Computed values

NaYOsH6 (F-43m) by DFT (r2SCAN) → formation energy -0.59 eV per atom
AgZnInS₃ (Cm, No. 8) by SCAN+rVV10 → formation energy -0.69 eV per atom